Simulation summary

Task: estimate the r2SCAN meta-GGA result for Al1 As5 B2 Ga2 [Cm] (-0.5% biaxial strain in the (010) plane).
Answer: unit-cell parameter a 19.66 angstrom, cell length b 3.748 angstrom, c-axis lattice parameter 5.273 angstrom, density ρ 4.990 g/cm3, average nearest-neighbor distance 2.211 angstrom and minimum first-shell distance around B 2.086 angstrom

Task: estimate the GGA-PBEsol result for NbMnRuGa [F-43m].
Answer: unit-cell parameter a 6.035 angstrom, density ρ 9.627 g/cm3, average nearest-neighbor distance 2.613 angstrom, minimum first-shell distance around Nb 2.613 angstrom and distance from niobium to the furthest atom in its first coordination sphere 2.613 angstrom